Simulation summary

| Formula | System | Method | Remark | Relaxation volume (charge +1, Fermi level at the valence band top) [Å³] | Relaxation volume (charge +1, Fermi level at the conduction band bottom) [Å³] |
|---|---|---|---|---|---|
| baddeleyite-type hafnium oxide | Sn–Y defect pair (Sn_Hf–Y_Hf), most stable configuration of each charge state | DD-r2SCAN | not checked against measurements | 9.9 | 11.1 |